Calculated properties

Crystal	Symmetry	Functional	G [GPa]	Young's modulus (Y) [GPa]	Poisson's ratio σ	D_calc [g/cm^3]	Bulk modulus (K) [GPa]	Ranganathan–Ostoja-Starzewski anisotropy index	experiment
CaPdAu5	I-4m2	r²SCAN	29.1	81.0	0.39	14.1	122	1.1	-
La8PtSn2	C2/m, #12	r²SCAN	13.1	35.5	0.35	7.12	37.5	3.2	-
Sr4Pt2Au	R-3m, #166	r²SCAN	17.2	45.5	0.32	7.66	41.9	0.77	-
Y2Ni4GeP3	P-4m2, #115	r²SCAN	59.5	158	0.32	6.64	150	0.22	-
HfRhPtCu	Pmmm, #47	r²SCAN	94.3	247	0.31	15	213	0.32	-
CaAl2SiO6	C2/c, #15	r²SCAN	33.0	83.8	0.27	2.68	55.1	3.2	density 3.438 g/cm³ (Ca-Tschermaks (clinopyroxene), X-ray density)
SrAl4S7	Pmn2_1, #31	r²SCAN	13.5	33.2	0.23	2.51	20.1	1.1	-
Sr2Ir3PdGa4	P-4m2, #115	r²SCAN	36.1	98.3	0.36	9.87	116	0.32	-
Ta4RhPt3	C2/m	r²SCAN	120	312	0.30	18.3	265	1.6	-
Sr7Ir4O19	P-1, #2	r²SCAN	56.7	145	0.28	7.13	107	0.10	-
ReO2	Pbcn	r²SCAN	168	423	0.26	11.6	292	1.1	density 11.4 g/cm³ (orthorhombic, 298 K)
ScHf4C3N2	R-3m, #166	r²SCAN	194	461	0.19	11.3	244	0.00	-
C4H6CdN8S2	P2_1/c, #14	r2SCAN+rVV10	12.2	31.3	0.29	2.46	24.3	0.72	-
Ca2AgGa3	Cm, #8	r²SCAN	35.3	87.9	0.24	5.13	56.5	0.28	-
Ca2HfSnN4	P2/m, #10	r²SCAN	116	283	0.22	6.87	166	0.08	-
Ba2SiS4	P21/m	r2SCAN+rVV10	19.7	49.9	0.26	3.84	33.8	0.97	Ba2SiS4 (orthorhombic, Pnma): density 3.936 g/cm³ (single crystal, X-ray density)
Hf2TiGa	P4/mmm, #123	r²SCAN	60.1	152	0.26	10.6	107	0.90	-
Ir3Pt	R-3m, #166	r²SCAN	176	452	0.28	22.1	346	0.20	-
PbFeO4	P2/c	r2SCAN+U	60.7	160	0.32	7.84	148	0.41	-
Ag2Ta4O11	R-3c, #167	r²SCAN	46.2	128	0.39	9.00	187	5.2	-
BaGaN	Cmcm, #63	r²SCAN	27.6	70.9	0.29	5.39	52.4	1.1	-
PrMn4Al8	I4/mmm, #139	r²SCAN	76.1	179	0.17	4.61	91.1	0.15	-
BaAg4Zn2	I4/mmm, #139	r²SCAN	18.2	49.9	0.37	8.18	64.7	1.1	-
BaSb2F12	P-1, #2	r2SCAN+rVV10	17.3	42.9	0.24	4.86	27.5	0.80	-